Within r2SCAN, Ni2CoS6 [P21/c] is found to have a G of 70 GPa and a Young's modulus E of 171 GPa.

MnVSe3F [Cm] was studied in r2SCAN+rVV10 (remark: the magnetic order is undecided), where its magnetic moment per atom equals 0.8 μ_B/atom.

Within r2SCAN, Co2O(SO4) [C2/m] is found to have a maximum local magnetic moment of 2.56 μB.

the BaNi6Cr6GeO18 (3-1-21) surface [R-3] was studied in r2SCAN, where its surface energy equals 1.4 J/m2.

Within PBEsol, the V2Fe4BeSi (110) surface [P4/mmm] (spin-paired calculation) is found to have a surface energy of 3.8 J/m2.

CoTi2WN5 [Cm] was studied in r2SCAN, where its volume per atom equals 11 Å³/atom.

La3LuO6 [C2/m] was studied in r2SCAN, where its mass density equals 7.18 g/cc, its energy relative to competing phases equals 50 meV/atom and its cohesion energy equals 7.00 eV/atom.

Within r2SCANh, Ca4VO5 [R-3m] is found to have a volume per atom of 13 Å³/atom.

Within r2SCAN+U, Li10Fe6V(PO4)8 [P1] (element: Li) is found to have an average binding energy per Li atom of 3.64 eV, an average voltage for complete lithium deintercalation of 3.64 V, a volume expansion on Li insertion, relative to the empty host of 7.7 %, an energy above the convex hull of competing phases for the host emptied of all lithium of 72 meV/atom and a gravimetric energy density as a cathode for Li-ion batteries of 802 Wh/kg.

BaGa4C5 [P21/m] was studied in r2SCAN+rVV10, where its volume per atom equals 16 Å³/atom.

the Hf2Mn3Si (10-10) surface [P63/mmc] was studied in r2SCAN, where its surface energy equals 2.3 J/m2.

Within r2SCAN+U, KSr2Ti2OsO9 [P-3m1] is found to have a theoretical E_g^dir of 0.81 eV.

LiScBeP2 [P3m1] was studied in r2SCAN, where its bulk modulus B_0 equals 88 GPa.

Zr3BN5 [Pnma] was studied in r2SCAN, where its E_form equals -1.7 eV/atom.

Within r2SCAN+rVV10, V3PdSb3 [P1] is found to have a mass density of 7.69 g/cc, a cohesion energy of 4.22 eV/atom and a DOS at the Fermi level of 0.548 per eV per atom.

Within r2SCAN, Zn3(PO4)2 [Cmce] is found to have an E_form of -2.1 eV/atom. In experiments on Zn3(PO4)2 (phase not stated), the formation enthalpy is -2892 kJ/mol (298 K).

AgInZrTe4 [P1] was studied in r2SCAN+rVV10, where its E_form equals -0.5 eV/atom.

Hf2VN4 [P63/mmc] was studied in r2SCAN+rVV10, where its theoretical band-gap energy equals 0.0 eV.

Mn4Al2B4PoO12 [I-42m] was studied in r2SCAN+U, where its bulk modulus B_0 equals 143 GPa.

Within r2SCAN, Sc3WN5 [P-1] is found to have a volume per atom of 12 Å³/atom.

Within r2SCAN, the (10-12) surface of Hf2ZrTaFe8 [P3m1] is found to have a surface energy of 2.7 J/m2.

Within r2SCAN+rVV10, BiMnRhSe4 [C2/m] is found to have a maximum local magnetic moment of 4.20 μB, a magnetization of 0.00 T and an energetic preference for ferromagnetism over the lowest-lying alternative ordering of -43 meV per magnetic atom.

Sb5B24O2N22Br6F [P1] was studied in rev-vdW-DF2, where its E_form equals -1.2 eV/atom.

the ScFeGa3 (100) surface [Pm-3m] was studied in r2SCAN, where its surface energy equals 1.4 J/m2.